Calculations on an added F atom (bonded to 1 Si at 1.61 Å; 0.9 Å into the amorphous HfO2 from the interface) at a Si dangling bond (backed by three Si) with added F (charge 0; 0.1 Å into the amorphous HfO2 from the interface) in a stack of HfO2 on Si(001) with hybrid DFT (HSE06) (remark: one small model of the interface) yield a fluorine partial atomic charge (IAO scheme, ground state) of -0.53 e.
With r2SCAN+rVV10, we obtain for one He atom in amorphous-phase Ta3N5 (at one cell's lowest site, centred 2.82 Å from the nearest atom of the undisturbed glass, closest contact He to N 2.84 Å) (remark: not checked against measurements; a learned potential made the glass) an incorporation energy relative to the isolated gas species (negative if bound) of -0.01 eV and a zero-point vibrational energy (ZPVE) correction to the solution energy of 0.03 eV.
With ωB97X-D3(BJ), we obtain for an intermediate of the gas-phase abstraction MoO2Br2 + GeH3 → MoO2Br + GeH3Br (doublet, with both the old and the new bonds, off the path) an entropy minus the summed entropies of the isolated reactants, all at 1 bar and 298 K of -133.3 J/(mol K), a Hirshfeld partial charge summed over the first reactant's atoms of -0.31 e and a net spin population (α − β) on the first reactant moiety of 0.98.
Calculations on a Br atom (in Br3Zr; bonded to Zr, and to Zr of the surface; accepting an H bond from O) of the adsorbed product of the step O-H* + ZrBr4 → O-ZrBr3* + HBr on hydroxylated (-111) face of monoclinic-phase ZrO2 bearing 4.5 bridging OH groups per square nanometer (coverage 0.75 per nm²) with PBEsol ΔSCF on r2SCAN+rVV10 geometries (remark: its lab check passed, but had no case like this; the product may have lower forms) yield a Br 3d5/2 core ionization energy (relative to the vacuum level of the surface with no adsorbate, calibrated using one experimental peak) of 73.63 eV.
With HSE06-D3(BJ)//r2SCAN+rVV10, we obtain for the reaction O-VOCl2* + H2O → O-VCl2(OH)2* (addition across a double bond; following O-H* + VOCl3 → O-VOCl2* + HCl; the grafted V is bonded to one O of the surface) on α-cristobalite SiO2(101) with 4.9 single Si-OH groups per nm² (1.63 nm² cell) (remark: not checked against measurements) a binding energy before reaction (negative if bound) of -0.73 eV, a reaction energy relative to the separated reactants of 0.51 eV and a reaction energy for the lowest-energy site found, from separated reactants to product of 0.35 eV.
Calculations on MoCl4* → MoCl3* + Cl* on Si-terminated Mo3Si(110) with 8.9 Si/nm² preadsorbed (1.35 nm² cell) with harmonic transition-state theory on r2SCAN+rVV10//rev-vdW-DF2 (remark: the same calculation in rev-vdW-DF2 missed its lab check on clean surfaces' barriers; no saddle was found on the path; may be too fast, as any rise to the separated fragments isn't counted) yield a log10(kf/s⁻¹) at 200 °C of 12.5, a log10(kf/s⁻¹) at 300 °C of 12.8, a log10(kf/s⁻¹) at 400 °C of 12.9 and a log10 of the reactive sticking coefficient at 300 °C of 0.0.
With DFT (PBEsol), we obtain for the band of the antisymmetric C-H stretch of CH3 bonded to Si (5 modes per cell) at the reacting site after the step SiMe3Cl → SiMe3* + Cl* on adsorbate-free (0001) surface of the α polymorph of Al2O3 (1.4 nm² cell) (remark: other bonds also changed, which the equation doesn't show; the product may have lower forms) a d_avg of the bonds involved in the stretching mode of 1.103 Å.
With r2SCAN+rVV10, we obtain for an iridium-for-zinc substitution (Ir_Zn) in ZnTe (remark: the spin is unsure) an unpaired-spin count for q = +2 of 1, an unpaired-spin count for q = -1 of 2, an unpaired-spin count for q = -2 of 1, a local magnetic moment on the Ir atom in charge state +2, within its PAW sphere of 0.51 μB, a local magnetic moment on the Ir atom in charge state -1, within its PAW sphere of 1.12 μB and a local magnetic moment on the Ir atom in charge state -2, within its PAW sphere of 0.59 μB.
With ωB97X-D3(BJ), we obtain for the first-order saddle point on the gas-phase ligand-exchange pathway from MoO2Cl2 + Ga(CH3)3 to MoO2(CH3)Cl + Ga(CH3)2Cl (singlet path) an interatomic distance R(Ga-Cl) of the incipient bond of 3.88 Å and a Mayer bond order of the forming Ga-Cl bond of 0.00.
Calculations on a surface Cu atom (bonded to 9 Cu, and to C of the adsorbate; 0.1 Å above the adsorbate-free surface's top heavy atom; one of 3 alike) beside the adsorbed product of the step CoCp(CO)2 → Co(C5H5)(CO)* + CO* on bare Cu(111) (coverage 1.14 per nm²) with r2SCAN ΔSCF on r2SCAN+rVV10 geometries (remark: its lab check passed, but had no case like this; not fully relaxed in its magnetic state; the product may have lower forms) yield an EB(Cu 2p3/2) (EF = 0, calibrated to one experimental line) of 933.02 eV, a Cu 2p3/2 chemical shift referenced to the substrate's own Cu 2p3/2 line of 0.21 eV, an initial-state component of the Cu 2p3/2 binding energy shift with respect to the substrate line of 0.30 eV and a final-state contribution to the Cu 2p3/2 core-level shift relative to the substrate peak of -0.09 eV.
Calculations on Cl transfer to the surface (TaCl5* → TaCl4* + Cl*) on the Al-terminated Al3Ta(110) slab with a preadsorbed I layer of 4.3 atoms nm⁻² (1.4 nm² cell) with harmonic transition-state theory on r2SCAN+rVV10//rev-vdW-DF2 (remark: the same calculation in rev-vdW-DF2 missed its lab check on clean surfaces' barriers; the layer rearranges into a higher form than its reference, and a lower one may exist; an adsorbed state may be short-lived) yield a log10 of the reverse rate coefficient in s⁻¹ per surface site at 300 °C, for unit coverages of the reacting species of 5.2.
With PBEsol ΔSCF on r2SCAN+rVV10 geometries, we obtain for an F atom (bonded to Si) of intact adsorbed SiF4 on distorted form of the adsorbate-free c-TaN(100) surface (coverage 0.65 per nm²) (remark: not checked against measurements; the thin slab distorts; the surface is metastable, as it has a lower form; partly dissociated, with a bond stretched by over 18%; the slab is probably too thin, so it may be 0.4 eV off) a F 1s binding energy shift relative to F bonded to Si in gas-phase SiF4 (work function of the adsorbate-free surface added) of -5.05 eV.